Simulation summary

1. ordered LaAlSe0.5S1.5 in Pm: GGA-PBEsol (remark: doubtful: the cell and its end members may not have kept one structure) excess enthalpy over a mechanical mixture of Pmn21 LaAlSe2 and Pmn21 LaAlS2 6.451 meV per atom